Within DFT-r2SCAN, Sm4Mg3Co2 intermetallic (space group No. 10) is found to have a formation energy per atom of -0.08 eV per atom.

Within DFT-r2SCAN, Au-197 Mossbauer data on Y4AuCSb (space group No. 63) is found to have an Au quadrupole splitting of 4.77 mm/s, a main component V_zz of the EFG tensor at Au of 44.4 ×10²¹ V/m² and an electric field gradient asymmetry η at the gold nucleus of 0.27.

a Pb(111) coating on rock salt-structured MgO(001) was studied in r2SCAN+rVV10, where its interfacial separation equals 3.22 Å.

Within r2SCAN with HSE06 band edges, F on O's site in Ba4Ga2O7 (space group P21/c) (site 4e at 0.01 0.66 0.18, in the growth that favours it most) is found to have a formation energy with the Fermi level at midgap of 0.25 eV.

Ir-193 Mossbauer data on LaIrP (lanthanum iridium phosphide) (space group No. 109) was studied in DFT-r2SCAN, where its Ir quadrupole splitting equals 6.80 mm/s, its main component V_zz of the EFG tensor at Ir equals 43.8 ×10²¹ V/m² and its electric field gradient asymmetry η at the iridium nucleus equals 0.20.

The neutral point defect Vac_Al in L21 Co2TaAl (at the Al-rich extreme) was studied in DFT-r2SCAN (remark: ends as Co on Al's site beside a vacancy of Co), where its formation energy equals 3.57 eV.

The point defect Sc_i in Y5ScN6 (yttrium scandium nitride) (space group No. 12) (in the growth limit that most favours this defect) was studied in r2SCAN with HSE06 band edges (remark: further charges may be stable), where its E_f(q = +3, E_F = E_VBM) equals 0.31 eV and its E_f(q = +2, E_F = E_VBM) equals 1.37 eV.

FeCo3 (space group Fm-3m) was studied in DFT-r2SCAN, where its real part of the dielectric function at 633 nm equals -2.2.

W2Rh9Pt intermetallic (space group No. 123) was studied in DFT-r2SCAN, where its main component V_zz of the EFG tensor at Pt equals 3.46 ×10²¹ V/m² and its electric field gradient asymmetry η at the platinum nucleus equals 0.00.

The point defect Co_Ca in rock-salt CaO (space group No. 225) was studied in r2SCAN with HSE06 band edges, where its (+3/+2) level relative to the valence band maximum equals 0.04 eV, its (+3/+2) level's depth below the conduction band minimum equals 5.27 eV and its (+2/+1) level relative to the valence band maximum equals 0.61 eV.

Within r2SCAN with HSE06 band edges, Y on Ba's site in Ba2LaTaO6 (space group C2/m) (in the growth that favours it most) (remark: further charges may be stable) is found to have an E_f(q = +1, E_F = E_VBM) of -1.77 eV, an E_f(q = 0, E_F = E_VBM) of 2.90 eV and an E_f(q = -1, E_F = E_VBM) of 8.52 eV.

Ir-193 Mossbauer data on IrPdSb4 (iridium palladium antimonide) (space group No. 14) was studied in DFT-r2SCAN, where its Ir quadrupole splitting equals -1.28 mm/s, its main component V_zz of the EFG tensor at Ir equals -7.50 ×10²¹ V/m² and its electric field gradient asymmetry η at the iridium nucleus equals 0.84.